{"compound": "half-Heusler CoVSb", "system": "moments aligned in the same direction", "method": "rVV10", "cell volume per atom [Å³ per atom]": 16.8}